When tetragonal Cr5Ir (P4/mmm) ((100) biaxial strain, ε = -1%) is calculated with PBEsol+DMFT, the largest lasting magnetic moment of any d shell in the paramagnetic regime is 0.902 μB, the max. d-shell μ_inst is 2.257 μB and the quasi-particle mass in units of the bare band mass is 1.616.

When tetragonal WFe2Ni (P4/mmm) ((001) in-plane biaxial strain of +1.6%, no out-of-plane cell relaxation) is calculated with PBEsol+DMFT, the largest lasting magnetic moment of any d shell in the paramagnetic regime is 0.581 μB, the max. d-shell μ_inst is 1.859 μB and the quasi-particle mass in units of the bare band mass is 1.751.

We ran PBEsol+DMFT on MnCo2Ge (Fm-3m) (-0.8% biaxial strain in the (001) plane) and found that its largest lasting magnetic moment of any d shell in the paramagnetic regime is 3.380 μB and its max. d-shell μ_inst is 3.564 μB.

We ran PBEsol+DMFT on orthorhombic NbGeO4 (Cmmm) ((001) biaxial strain, ε = +1%) and found that its largest lasting magnetic moment of any d shell in the paramagnetic regime is 0.158 μB, its max. d-shell μ_inst is 1.430 μB and its quasi-particle mass in units of the bare band mass is 1.148.

When triclinic CrAg4 (P-1) (in the CrPt4 lattice) is calculated with PBEsol+DMFT, the largest lasting magnetic moment of any d shell in the paramagnetic regime is 4.280 μB and the max. d-shell μ_inst is 4.369 μB.

We ran PBEsol+DMFT on hexagonal FeNiSi (P6_3/mmc) and found that its largest lasting magnetic moment of any d shell in the paramagnetic regime is 1.140 μB, its max. d-shell μ_inst is 1.989 μB and its quasi-particle mass in units of the bare band mass is 2.379.

We ran PBEsol+DMFT on triclinic TaVSn2Se8 (P-1) and found that its largest lasting magnetic moment of any d shell in the paramagnetic regime is 1.813 μB and its max. d-shell μ_inst is 2.327 μB.

When tetragonal Ti2Pd5Cu (I4/mmm) is calculated with PBEsol+DMFT, the largest lasting magnetic moment of any d shell in the paramagnetic regime is 0.515 μB, the max. d-shell μ_inst is 1.653 μB and the quasi-particle mass in units of the bare band mass is 1.404.